First-principles data

At the MACE-MPA-0 (machine-learned potential) level, Ca3YNP2 (space group Immm) shows a ΔE_f of -1.2 eV atom⁻¹.
According to optB86b-vdW, tetragonal Au5MgP (space group P4/mmm) (remark: doubtful: it includes the strain energy of another functional's geometry) has a ΔE_f of -0.1 eV atom⁻¹.
At the r2SCAN level, monoclinic AlZnCu4 (space group C2/m) (remark: doubtful: it relaxed to a cell whose proportions differ from the given one's by over 8%) shows a ΔE_f of -0.1 eV atom⁻¹.
At the RPA@r²SCAN level, trigonal La2GeBr2 (space group P-3m1) (remark: doubtful: it includes the strain energy of another functional's geometry) shows a ΔE_f of -1.7 eV atom⁻¹.
At the HSE06+D3(BJ) level, trigonal Mo3Se4Te2 (space group P3m1) (remark: doubtful: it includes the strain energy of another functional's geometry) shows a ΔE_f of -0.6 eV atom⁻¹.
At the RPA@r²SCAN level, cubic double perovskite NbAlSr2O6 shows a ΔE_f of -3.3 eV atom⁻¹.
According to PBEsol, rhombohedral FePbC2O6 (space group R-3m) has a ΔE_f of -1.3 eV atom⁻¹.
According to r²SCAN+D3(BJ), trigonal NbW2S2Se2Te2 (space group P3m1) has a ΔE_f of -0.6 eV atom⁻¹.
At the MACE-MPA-0 (machine-learned potential) level, trigonal IrLiTlCl6 (space group P312) (remark: doubtful: it relaxed to a cell whose proportions differ from the given one's by over 8%) shows a ΔE_f of -1.0 eV atom⁻¹.
According to SevenNet-0 (machine-learned potential), LaNi3PtIn6 (space group Amm2) has a ΔE_f of -0.3 eV atom⁻¹.
At the r2SCAN level, tetragonal NiAu9Ta2 (space group P4/mmm) shows a ΔE_f of 0.2 eV atom⁻¹.
At the PBEsol level, monoclinic AlAgMgSe3 (space group Cm) (ordered Cm structure with 57% unlike-atom pairs) (remark: doubtful: it relaxed to a cell whose proportions differ from the given one's by over 8%) shows a ΔE_f of -0.7 eV atom⁻¹.
Measurements on MnB (Pnma) find a formation enthalpy of -75.31 kJ/mol, or -0.3903 eV/atom (298 K). At the r²SCAN+rVV10 level, tetragonal MnB (space group I41/amd) shows a ΔE_f of -0.5 eV atom⁻¹.
According to RPA@r²SCAN, tetragonal AgAuTi2 (space group I4/mmm) has a ΔE_f of -0.1 eV atom⁻¹.
According to PET-OMat-S+D3(BJ) (machine-learned potential), Be4CdTe5 (space group I-4m2) has a ΔE_f of -0.3 eV atom⁻¹.
According to optB86b-vdW, monoclinic In4CuAg (space group C2/m) (remark: doubtful: it includes the strain energy of another functional's geometry) has a ΔE_f of 0.0 eV atom⁻¹.